When MgGaSbTe [R3m, no. 160] is calculated with HSE, the calculated direct band gap is 1.09 eV.
When Ba2Lu6S11 [C2/m, no. 12] is calculated with r2SCAN+rVV10, the cell volume per atom is 24.2 Å³/atom.
We ran r2SCAN+rVV10 on Rb2VNCl5 [I4/mmm] and found that its cell volume per atom is 26.7 Å³/atom.
We ran GGA-PBE on Tc3Co3BP2 [P-62m, no. 189] and found that its cell volume per atom is 11.2 Å³/atom.